Task: estimate the HSE06+BSE result for NaCl-type OSr ([001], [110] shear strain component = +1.2%).
Answer: refractive index at 589 nm including excitonic effects 2.083
In experiments on unstrained OSr (Fm-3m), the refractive index is 1.87 (at 589.3 nm, 293 K).

Task: estimate the PET-MAD-S 1.6 (machine-learned potential) result for AuLaS₂ in R3̄m.
Answer: C11 71.01 GPa, C12 30.79 GPa, C13 44.52 GPa, C33 132.5 GPa and C44 -6.72 GPa